Calculated properties

MN12-L predicts that hexagonal AuAlB4 (space group P6/mmm, hexagonal) (under 6 GPa pressure) has a DOS within ~0.2 eV of EF of 0.126 states/eV per atom.
DFT-PBEsol predicts that orthorhombic Fe6Mn5Si (space group Immm, orthorhombic) has a ΔEf of -0.06 eV atom⁻¹.